A Ga atom (bonded to 4 O; 3.20 Å from the defect) at interstitial H (charge -1; as a hydroxyl; nearest metals Zn at 2.4 Å, Ga at 2.5 Å, Ga at 2.6 Å, Zn at 2.7 Å and Ga at 3.0 Å) in a-Ga-Zn-O (cation ratio Ga:Zn = 1:1) was studied in r²SCAN (remark: such values missed their lab check; a learned potential made the glass; metals trap two of the electrons; includes a lasting rearrangement of the glass; the sign means little, as η is near 1), where its ⁷¹Ga QCC (C_Q) equals -25.7 MHz and its EFG asymmetry parameter η equals 0.99.

The (Te_As–O_As) defect complex in gallium(III) arsenide (GaAs) (charge +1, spin 1/2, about C1 symmetry, nucleus: As with 4 Ga at 2.42 to 2.46 Å, 2.46 Å from the atom with the most spin) was studied in PBEsol on HSE06 geometries (remark: this charge is never the stable one), where its eQV_zz/h at the ⁷⁵As nucleus equals -19.8 MHz and its integrated spin magnetization in the atom's Voronoi volume equals 0.047 electrons.

The reaction S(g) → S(surface) on initially unpassivated molybdenum (211) surface with sulfur adsorbed to an areal density of 4.1 atoms/nm² (cell area 0.97 nm²) was studied in r2SCAN+rVV10 (remark: this method missed its lab check; r2SCAN+rVV10's magnetism here may be an artefact), where its average reaction energy from zero to this coverage equals -6.25 eV.

Interstitial K in galena (PbS) (space group Fm-3m) was studied in r2SCAN+rVV10, where its r_min(K–S), charge state q = +1 equals 2.85 angstrom.

The (Ta_Hf–Ba_Hf) defect complex in m-hafnium dioxide (charge 0, spin 1/2, about C1 symmetry, nucleus: O with 1 O at 2.04 Å and 4 Hf at 2.13 to 2.77 Å, with the most spin) was studied in HSE06 (remark: this charge is never the stable one), where its isotropic ¹⁷O hyperfine constant A_iso equals -83.7 MHz, its ¹⁷O dipolar hyperfine coupling T (A∥ = a_iso + 2T) equals -87.0 MHz, its electric quadrupole interaction constant eQV_zz/h of O-17 equals -7.44 MHz, its EFG asymmetry parameter η equals 0.11, its integrated spin magnetization in the atom's Voronoi volume equals 0.528 electrons and its s-orbital spin population in the atom's PAW sphere equals 0.014 electrons.

An O atom (bonded to 1 In, 1 Ga and 1 Zn at 1.90 to 2.15 Å) in amorphous InGaZnO_x (In/Ga/Zn molar ratio 2/3/1) (quenched, defect-free, sample ID 3) was studied in r2SCAN with semicore states (remark: such values missed their lab check; a learned potential made the glass), where its ¹⁷O quadrupole coupling C_Q (eQV_zz/h) equals 2.90 MHz.

Within RPBE on rescaled PBEsol geometries, the step edge parallel to [1-12] between (110) terraces of copper (Cu) (space group Fm-3m) (no reconstruction, monolayer-high) (remark: not checked against measurements; not resolved from the numerical error) is found to have a prefactor A of the repulsive energy per unit length A/w² between steps a distance w apart of -15 meV Å.

the decomposition P(CH3)3* → P(CH3)2* + CH3* on CuAl(001) in its η2 phase (Al/Cu-terminated, axes b < c < a) was studied in r2SCAN+rVV10//rev-vdW-DF2 (remark: not checked against measurements), where its reaction energy at infinite separation of the adsorbed species equals -0.48 eV.

Within r2SCAN on r2SCAN+rVV10 geometries, a free-standing (10-10)-cut membrane of corundum-structured Al2O3 (R-3c) comprising 12 cationic layers (each surface loses 2 O per 62 Å² cell and gains 2 Cl per O lost, hkl referred to a 4.8 × 4.8 × 13.0 Å cell) (remark: not checked against measurements) is found to have an E_surf (mean of both faces, relative to the crystal and free HCl and H2O at 0 K) of 1.50 J/m2, an energy relative to the bulk α (corundum, R-3c) phase and free HCl and H2O at 0 K of 241.0 meV per cation, a total-energy change per oxygen atom of the bare film replaced by 2 Cl, with uptake of HCl and release of H2O (exothermic if negative) of -1.720 eV and an unsigned vacuum potential jump ΔV_vac between opposite faces of 0.00 eV.

the transition state of the gas-phase ligand exchange Mo((CH3)3CN)2(N(CH3)2)2 + SiH(CH3)3 → MoH((CH3)3CN)2(N(CH3)2) + Si(CH3)3(N(CH3)2) (singlet path) was studied in ωB97X-D3(BJ), where its forming Si–N bond length equals 2.26 angstrom and its Mayer's bond order for the nascent silicon-nitrogen bond equals 0.30.

The band of the O-H stretch of weakly hydrogen-bonded OH bonded to Si (the higher in wavenumber of 2 such; 2 modes per cell) at the reacting site before the step O-H* + SiMe3(OEt) → O-SiMe2(OEt)* + CH4 on hydroxylated α-cristobalite SiO2(101) (single silanols, 4.9 OH/nm²) (simulation cell of 1.6 nm²) was studied in r2SCAN+rVV10 (remark: not checked against measurements), where its out-of-plane IR intensity per cell equals 7.8 km/mol.

The (100) surface plane of dimolybdenum carbide (Mo2C) (space group Pbcn) (ζ-Fe2N-type structure, axes a < c < b, 18.9 Å slab, relaxed in the 1×1 cell, a cut that shares one atomic plane's atoms between the two sides, with C outermost on both sides, for the Mo atom 0.95 Å below the outermost atom) was studied in r²SCAN, where its vertical shift from the bulk lattice site (positive towards the vacuum) equals -0.08 angstrom, its displacement parallel to the surface from the ideal bulk site equals 0.09 angstrom, its Bader effective charge Q equals 0.89 e and its nearest Mo–C separation equals 2.01 angstrom.